With optB88-vdW//rev-vdW-DF2, we obtain for the reaction Mo(N(CH3)2)2* + O* → Mo(CH3NCH2)(N(CH3)2)* + OH* on Mo(111) (remark: the same calculation in rev-vdW-DF2 missed its lab check) an E_a relative to separately adsorbed reactants of 0.95 eV. Calculations on the surface step Ru(OH)* + H* → Ru* + H2O* on the Ru(10-11) surface with r2SCAN+rVV10//rev-vdW-DF2 (remark: the same calculation in rev-vdW-DF2 missed its lab check; the saddle is only one stage's, and another may be higher; DFT didn't follow the whole path) yield an E_a relative to separately adsorbed reactants of 1.56 eV.